First-principles data

ThZr3Sb (Cmcm), (010) surface plane
functional: r2SCAN+rVV10
E_vac − E_F: 4.10 eV

Ti5Sn2C4 (R-3m)
functional: r2SCAN
E_form: -0.80 eV per atom

vacancy-ordered double perovskite cesium titanium(IV) chloride
functional: HSE06
calculated direct band gap: 3.59 eV

Ac2BiI2 (P-3m1)
functional: vdW-DF-cx
E_form: -1.27 eV per atom

Zn2Al2S5 (C2)
functional: HSE06
calculated bandgap: 4.05 eV

TiOs2Be2 (I4/mmm)
functional: r2SCAN
E_form: -0.29 eV per atom

Ir2ZnB2 (I4/mmm), (001) surface
functional: PBE
specific surface energy: 1.92 J/m²

CoRh3O6 (P21)
functional: r2SCAN
V/N: 9.7 Å³ per atom